At the r2SCAN+rVV10 level, tetragonal ordered TlI0.5Br0.5 [P4/mmm, tetragonal] shows a Br quadrupolar coupling magnitude of 0.619 MHz and a highest Br NQR frequency of 0.310 MHz.
At the r2SCAN level, monoclinic Na2SrZn2S4 [C2/m, monoclinic] shows a Sr quadrupolar coupling magnitude of 42.7 MHz, a highest Sr NQR frequency of 6.96 MHz, an EFG tensor eigenvalue Vzz for Zn of -5.26 ×10²¹ V/m², a (Vxx − Vyy)/Vzz at the Zn site of 0.03, a Zn quadrupolar coupling magnitude of 15.5 MHz and a highest Zn NQR frequency of 4.66 MHz.